At the r2SCAN+rVV10 level, a surface O atom (bonded to Ga, and to Si of the adsorbate; 0.4 Å above the adsorbate-free surface's top heavy atom) beside the adsorbed product of the step O-SiHCl2* + H2O → O-SiHCl(OH)* + HCl (earlier: SiHCl3 binds at O-H and loses Cl as HCl) on amorphous InGaZnO4 surface at a coverage of 6.9 OH per nm² (coverage 0.86 × 10¹⁴ cm⁻²) (remark: one small patch, and a learned potential made the glass; the surface is metastable, as it has a lower form; the product may have lower forms) shows an oxygen–gallium bond length of 1.79 Å and an oxygen–silicon bond distance to the adsorbate of 1.60 Å.

At the r2SCAN+rVV10 level, a surface O atom (bonded to Ga, and to Ti of the adsorbate; 0.1 Å below the adsorbate-free surface's top heavy atom) beside the adsorbed product of the step O-H* + TiCl4 → O-TiCl3* + HCl on GaAs(110), with one OH on each top Ga and one H on each top As (coverage 0.74 per nm²) (remark: the surface is metastable, as it has a lower form; the product may have lower forms) shows an oxygen–gallium bond length of 1.87 Å and an oxygen–titanium bond distance to the adsorbate of 1.70 Å.